Calculated properties

ZrWN2 (P-6m2), (11-20) surface, 7.3 Å film by SevenNet-l3i5 (machine-learned potential) => surface energy γ 0.58 J m⁻²